Calculated properties

Compound; Case; Theory; Remark; Result
tetragonal P42/nmc HfO₂ with Er substituting 12.5% of the cation sites and charge-compensating vacancies on 3.12% of the O sites; unstressed, disorder represented by a single Hf₂₈Er₄O₆₂ quasirandom cell; r²SCAN; "not checked against measurements; the tetragonal cell is distorted, and is tetragonal only on average"; mean optical dielectric constant 4.62
gaseous Rh(SiH3)(CO)⁺; doublet, cation of: carbonyl(silyl)rhodium; ωB97X-D3(BJ); -; "Hirshfeld charge on Rh 0.48 e; q_Hirshfeld(SiH3) 0.38 e; sum of Hirshfeld atomic charges over the CO ligand 0.14 e; Hirshfeld spin population on the Rh atom 0.98; integrated Hirshfeld spin density on the silyl group 0.00; carbonyl ligand Hirshfeld spin population 0.02"